Calculated properties

a-InGaZnO₄ (cooling rate 270 K/ps), O atom (bonded to 1 In, 1 Ga and 2 Zn; to 2 In and 2 Zn without the defect; 3.49 Å from the defect) at an O vacancy (charge 0; the missing O was bonded to 1 In, 1 Ga and 2 Zn; nearest metals Ga at 1.5 Å, Zn at 1.8 Å, In at 2.3 Å, Zn at 2.6 Å and Ga at 3.4 Å) by DFT (r2SCAN) (remark: not checked against measurements; a learned potential made the glass; the structure isn't a minimum in HSE06; includes a lasting rearrangement of the glass; with the core hole its sign may differ) → O 1s binding energy shift without final-state effects, relative to the O average in the defect-free film 0.06 eV, change in the atom's initial-state O 1s binding energy on introducing the defect 0.33 eV